First-principles data

Within r2SCAN meta-GGA, ZnGa₂SnN₄ (zinc gallium tin nitride) (I-4) is found to have a cell volume per atom of 12 A^3/atom.

Within r2SCAN meta-GGA, the (001) surface of orthorhombic calcium ferrate(IV) is found to have a WF of 5.7 eV.

skutterudite iridium triphosphide was studied in HSE06 hybrid DFT, where its calculated smallest direct gap equals 1.07 eV.

chromic fluoride (CrF₃) (Cmcm) was studied in r2SCAN+U, where its cell volume per atom equals 14 A^3/atom.

SnRaSeS₂ (Cmcm) was studied in HSE06+D3, where its E_form equals -1.2 eV/atom.

MgAlB₄ (magnesium aluminum boride) (Cmmm) was studied in r2SCAN meta-GGA, where its cell volume per atom equals 9 A^3/atom.

ZnAl₄ intermetallic (I4/m) (spin-orbit: if heavy) was studied in r2SCAN meta-GGA, where its line resistivity at 8 nm linewidth and 300 K (square cross-section, r2SCAN with any spin-orbit coupling correction) equals 9.7 μΩ cm.

the (331) cubic pyrochlore calcium pyrotantalate surface was studied in r2SCAN meta-GGA (remark: may be polar), where its surface formation energy equals 1.6 J m-2.